PBEsol gives Lu₂SnO [P4/nmm] (uniaxial strain ∥ [110]: +1.5%) an electronic density of states near the Fermi level (within about 0.2 eV) of 0.167 states/eV per atom, a strain energy Es of 2.633 meV per atom and a uniaxial stress σ (positive in tension) of 2.899 GPa. r2SCAN gives RuNiAl₂ [P4/mmm] ((100) in-plane biaxial strain of +3%) an electronic density of states near the Fermi level (within about 0.2 eV) of 0.223 states/eV per atom, an average vF of 6.403 10⁵ m/s and a mean biaxial stress (tension positive) of 10.66 GPa. vdW-DF predicts that Nb₃B₄ [Immm] has an electronic density of states near the Fermi level (within about 0.2 eV) of 0.314 states/eV per atom. WC gives TiTa₃ [Fm-3m] an electronic density of states near the Fermi level (within about 0.2 eV) of 1.708 states/eV per atom and an average vF of 4.275 10⁵ m/s. mBEEF gives Ta₂WGe₂ [P4/mbm] ((001) plane strained biaxially by +3%, remaining dimensions unchanged) an electronic density of states near the Fermi level (within about 0.2 eV) of 0.587 states/eV per atom. PBEsol+SOC predicts that Fe₂Co₂Sn [R-3m] has an electronic density of states near the Fermi level (within about 0.2 eV) of 0.789 states/eV per atom, a largest local spin magnetic moment μ_spin of 2.556 μ_B and a max. abs. orbital moment on a single atom of 0.062 μ_B. MS-PBEl predicts that Mg2Pd6B [Fm-3m] (-1.5% uniaxial strain along [110]) has an electronic density of states near the Fermi level (within about 0.2 eV) of 0.420 states/eV per atom, a strain energy Es of 1.810 meV per atom and a uniaxial stress σ (positive in tension) of -2.652 GPa. SOGGA gives Ni₂Au₂In₃Sn [Pmm2] an electronic density of states near the Fermi level (within about 0.2 eV) of 0.423 states/eV per atom. PBEsol gives Ba₂IrPtSe₆ [Fm-3m] (at 2 GPa) an electronic density of states near the Fermi level (within about 0.2 eV) of 1.044 states/eV per atom. PBEsol gives chrome carbide (Cr₃C₂) [Cmcm] ((001) in-plane biaxial strain of +3%) an electronic density of states near the Fermi level (within about 0.2 eV) of 0.734 states/eV per atom, a strain energy Es of 26.65 meV per atom and a mean biaxial stress (tension positive) of 16.00 GPa. HSE06 gives TiV3In2B2 [P3m1] an electronic density of states near the Fermi level (within about 0.2 eV) of 0.240 states/eV per atom. vdW-DF3-opt1 gives SnPt₂S₂Se₄ [P3m1] an electronic density of states near the Fermi level (within about 0.2 eV) of 0.123 states/eV per atom. optB86b-vdW predicts that ZrCo₂ [Fd-3m] has an electronic density of states near the Fermi level (within about 0.2 eV) of 1.255 states/eV per atom. MS0 predicts that IrPt2Al4 [C2/m] has an electronic density of states near the Fermi level (within about 0.2 eV) of 0.322 states/eV per atom. r2SCAN-L gives Cd₃SnTe₄ [Pm-3m] (+0.75% shear, axes [110] and [001]) an electronic density of states near the Fermi level (within about 0.2 eV) of 0.185 states/eV per atom, a strain energy Es of 0.085 meV per atom and a shearing stress of 0.147 GPa. HSE06 predicts that HfIr₅Sn₄ [P4/mmm] (remark: doubtful) has an electronic density of states near the Fermi level (within about 0.2 eV) of 0.342 states/eV per atom.